DFT results

compound & symmetry & case & experimental value & functional & remark & result \\
\hline
MnFe5Co2 & Cmm2 & (010) surface, 7.9 Å film & - & GGA-PBEsol & doubtful & D(E) averaged from about 0.2 eV below to about 0.2 eV above E_F 1.150 states/eV per atom; near-E_F spin polarization -30.06 %; maximum atom-resolved spin moment 2.726 μ_B \\
Zr3TiNi4Ge4 & P-43m, no. 215 & - & - & GGA-PBEsol & - & heat of formation -0.81 eV per atom \\
La2NTe & Cccm, no. 66 & selenium-for-tellurium substitution (Se_Te), 1 in 8 & - & GGA-PBEsol & - & energy of substitution -0.30 eV \\
MgZn7O8 & R3m & Al substituting for Zn (site 1 of 7), 1 in 21 & - & r²SCAN & doubtful & theoretical largest energy gap near the Fermi level 0.918 eV \\
Al4GaNP4 & Imm2 & - & - & HSE06@PBE & - & theoretical band-gap energy 1.34 eV \\
SrPtZn & P-62m, no. 189 & - & - & PET-OMat-S (machine-learned potential) & - & V/N 22.6 Å3/atom \\
Pb7STe6 & P-1, no. 2 & sodium-for-lead substitution (Na_Pb) (site 4 of 4), 1 in 14 & - & GGA-PBEsol & - & energy of substitution -0.43 eV \\
Ga3Al2P4Sb & Imm2 & (010) surface, 5.9 Å film & - & HISS & - & theoretical band-gap energy 0.00 eV \\
BaTiO3 & C222_1, no. 20 & iron-for-titanium substitution (Fe_Ti) (site 1 of 2), 1 in 6 & - & r²SCAN & - & net magnetic moment of the simulation cell (spin only) 4 μ_B; maximum atom-resolved spin moment 3.225 μ_B \\
Y6RuSb2 & P-62m, no. 189 & (10-10)-oriented surface, 14.1 Å film & - & HSE12s & doubtful: it includes the strain energy of another functional's geometry & E_surf 0.80 J m-2 \\
Al2SiO5 & Pnnm & - & band gap = 9.2 eV (andalusite, 300 K, normal-incidence specular reflectance) & r2SCAN0 & - & theoretical largest energy gap near the Fermi level 7.969 eV; theoretical occupied-unoccupied gap 7.969 eV \\
CaYPd6 & P4/mmm & - & - & r²SCAN & - & lattice constant a 4.099 Å; cell parameter along the c axis 8.172 Å \\
Y2Sc2AlN5 & C2/m, no. 12 & (100)-oriented surface, 18.8 Å film & - & HSE & - & ionisation energy 2.94 eV \\
In3Ga3P2Sb3As & P1, no. 1 & - & - & BEEF-vdW & - & theoretical band-gap energy 0.00 eV \\
SrY2F8 & C2, no. 5 & - & - & HSE & - & shortest interatomic distance d_min 2.187 Å \\
ZrSSe & P2/m, no. 10 & ultrathin sheet, 4 layers & - & rVV10 & - & CBM effective mass 0.40 m_0 \\
PtAgCu2 & R-3m, no. 166 & - & - & GGA-PBEsol & - & D(E) averaged from about 0.2 eV below to about 0.2 eV above E_F 0.347 states/eV per atom; isotropic shear modulus μ (Hill approximation) 63.59 GPa; E_Hill 170.4 GPa; elastic tensor component C11 297.8 GPa; elastic tensor component C12 130.8 GPa; elastic tensor component C13 117.2 GPa \\
YSc2InN4 & P2/m & - & - & HSE & - & heat of formation -1.44 eV per atom \\
YHf2N3 & P-3m1 & - & - & GGA-PBEsol & - & D(E) averaged from about 0.2 eV below to about 0.2 eV above E_F 0.245 states/eV per atom; isotropic shear modulus μ (Hill approximation) 167.9 GPa; E_Hill 409.4 GPa; elastic tensor component C11 455.7 GPa; elastic tensor component C12 122.6 GPa; elastic tensor component C13 147.9 GPa \\
MnPd6Al & P4/mmm, no. 123 & neutral antisite manganese on the palladium sublattice (Mn_Pd) (next to 4 Mn and 8 Pd), 32-atom cell, from the pure elements & - & r2SCAN+rVV10 & doubtful: it includes the strain energy of another functional's geometry & defect formation energy -0.51 eV \\
Pb6SbSnS8 & P1, no. 1 & far pair & - & SevenNet-l3i5 (machine-learned potential) & - & pair interaction energy E_int (negative values indicate attraction) 0.172 eV \\
PtNi2B & Cmcm, no. 63 & (001)-oriented surface, 10.5 Å film & - & r²SCAN & - & D(E) averaged from about 0.2 eV below to about 0.2 eV above E_F 0.574 states/eV per atom \\
TaCo2Al5 & I4/mmm & - & - & DFT-LDA & - & D(E) averaged from about 0.4 eV below to about 0.4 eV above E_F 0.331 states/eV per atom \\
La2RuCo3 & P6_3/mmc, no. 194 & (10-10)-oriented surface, 4.4 Å film & - & GGA-PBEsol & - & electron work function 2.42 eV \\
LaCuO3 & Pbcm & (110) surface, 7.6 Å film & - & HISS & - & theoretical smallest direct gap 2.773 eV \\
Nb2CN & P-6m2, no. 187 & neutral missing nitrogen atom (v_N) (site 1 of 2), 48-atom cell & - & r²SCAN & - & D(E) averaged from about 0.4 eV below to about 0.4 eV above E_F 0.455 states/eV per atom \\
CsClF & I4/mmm & (110) surface, 6.0 Å film & - & HISS & - & EA 1.82 eV \\
YScGe2 & Pmc2_1, no. 26 & (010)-oriented surface, 11.1 Å film & - & r²SCAN & - & E_surf 1.54 J m-2 \\
Hf2Ir2CoNiAl2 & P-4m2, no. 115 & platinum-for-iridium substitution (Pt_Ir) (site 1 of 2), 1 in 8 & - & GGA-PBEsol & doubtful & net magnetic moment of the simulation cell (spin only) 4.519 μ_B \\
Ru3Ir2Cu2Al3 & P-1, no. 2 & neutral antisite ruthenium on the iridium sublattice (Ru_Ir), 30-atom cell & - & r²SCAN & - & D(E) averaged from about 0.4 eV below to about 0.4 eV above E_F 0.871 states/eV per atom \\
HfTi3CrN4 & Cm, no. 8 & - & - & r²SCAN & - & V/N 10.8 Å3/atom \\
Be4HfZr & C2/m, no. 12 & - & - & LAK & - & theoretical band-gap energy 0.00 eV \\